Simulation summary

Within r2SCAN, Au6MnPd5 [Cmmm, no. 65] is found to have a manganese 3d occupation number per atom of 5.4, a centroid of the occupied Mn 3d PDOS (EF = 0) of -3.39 eV, a palladium 4d occupation number per atom of 9.4, a centroid of the occupied Pd 4d PDOS (EF = 0) of -2.23 eV, a gold 5d occupation number per atom of 9.7 and a centroid of the occupied Au 5d PDOS (EF = 0) of -4.32 eV.

ordered Sr0.5Ca0.5 [P4/nmm, no. 129] was studied in r2SCAN, where its plasma energy equals 3.40 eV, its rms Fermi velocity ⟨v_F²⟩^(1/2) equals 5.09 ×10⁵ m/s, its interconnect figure of merit ρλ equals 23.7 ×10⁻¹⁶ Ω m², its minimum plasma frequency equals 3.40 eV, its maximum Drude plasma frequency equals 3.41 eV and its figure of merit ρλ along the optimal transport axis equals 23.6 ×10⁻¹⁶ Ω m².